Simulation summary

- M-type LuTaO4 in C2/c, at 600 K: r²SCAN lattice thermal conductivity κL 3.1 W/m-K, isotopically pure lattice thermal conductivity 3.1 W/m-K, lattice thermal conductivity of a polycrystal with 100 nm grains 2.7 W/m-K, lattice thermal diffusivity 0.97 mm²/s, CV per unit volume 3.23 MJ/(m³ K), Cv-weighted anharmonic phonon linewidth as % of frequency 4.9
- NiAs-type MgTe in P63/mmc, at 300 K: r²SCAN+rVV10 lattice thermal conductivity along the a axis 2.5 W/m-K, lattice thermal conductivity κl in the b direction 2.5 W/m-K, κph ∥ c 3.8 W/m-K
- alpha-Hg2MoO4, for T = 600 K: r²SCAN+rVV10 lattice thermal conductivity κL 1.2 W/m-K, isotopically pure lattice thermal conductivity 1.2 W/m-K, lattice thermal conductivity of a polycrystal with 100 nm grains 1.0 W/m-K, lattice thermal diffusivity 0.49 mm²/s, CV per unit volume 2.42 MJ/(m³ K), Cv-weighted anharmonic phonon linewidth as % of frequency 7.4
- hexagonal CsGa3(SeO3)2F6 in P6_3mc, No. 186, for T = 600 K: r²SCAN lattice thermal conductivity κL 1.3 W/m-K, isotopically pure lattice thermal conductivity 1.3 W/m-K, lattice thermal conductivity of a polycrystal with 100 nm grains 1.2 W/m-K, lattice thermal diffusivity 0.51 mm²/s, CV per unit volume 2.59 MJ/(m³ K), Cv-weighted anharmonic phonon linewidth as % of frequency 5.7
- hexagonal SrAl2O4 in P6_3, No. 173, for T = 600 K: r²SCAN lattice thermal conductivity κL 1.4 W/m-K, isotopically pure lattice thermal conductivity 1.4 W/m-K, lattice thermal conductivity of a polycrystal with 100 nm grains 1.4 W/m-K, lattice thermal diffusivity 0.52 mm²/s, CV per unit volume 2.70 MJ/(m³ K), Cv-weighted anharmonic phonon linewidth as % of frequency 7.3
- tetragonal NaLiS in P4/nmm, No. 129, for T = 600 K: r²SCAN lattice thermal conductivity κL 2.0 W/m-K, isotopically pure lattice thermal conductivity 2.0 W/m-K, lattice thermal conductivity of a polycrystal with 100 nm grains 1.8 W/m-K, lattice thermal diffusivity 0.87 mm²/s, CV per unit volume 2.30 MJ/(m³ K), Cv-weighted anharmonic phonon linewidth as % of frequency 7.1
- monoclinic Ba3Zn2P4 in C2/m, No. 12, for T = 300 K: r²SCAN+rVV10 lattice thermal conductivity κL 2.3 W/m-K, isotopically pure lattice thermal conductivity 2.3 W/m-K, lattice thermal conductivity of a polycrystal with 100 nm grains 1.6 W/m-K, lattice thermal diffusivity 1.5 mm²/s, CV per unit volume 1.53 MJ/(m³ K), Cv-weighted anharmonic phonon linewidth as % of frequency 2.5
- NbOF3 in Aem2, at 300 K: r²SCAN+rVV10 lattice thermal conductivity κL 4.0 W/m-K, isotopically pure lattice thermal conductivity 4.0 W/m-K, lattice thermal conductivity of a polycrystal with 100 nm grains 3.6 W/m-K, lattice thermal diffusivity 1.5 mm²/s, CV per unit volume 2.59 MJ/(m³ K), Cv-weighted anharmonic phonon linewidth as % of frequency 3.7